Simulation summary

When Hf4Co2SnSb (space group P-1) is calculated with HSEsol (remark: doubtful: it includes the strain energy of another functional's geometry), the ΔE_mix vs. P21/m Hf2CoSn and P21/m Hf2CoSb is 1.369 meV/atom.